{"formula": "monoclinic HgCdSe2", "sg": "Cm", "case": "(010) slab, 8.7-Å-thick slab", "xc": "GGA-PBEsol", "CBM depth below vacuum [eV]": 4.6}